## Al₂O₃(0001) (α phase, clean surface), surface Al atom (bonded to 3 O, and to C and Al of the adsorbate; 0.4 Å above the adsorbate-free surface's top heavy atom) beside intact adsorbed AlEt3, coverage 0.73 per nm²
r2SCAN+rVV10 results
remark: at best metastable, as a reacted form is lower
shortest Al–O bond length: 1.72 Å
length of the longest aluminum–oxygen bond: 1.75 Å
bond length between surface Al and adsorbate C: 2.04 Å
surface–adsorbate Al–Al bond distance: 2.81 Å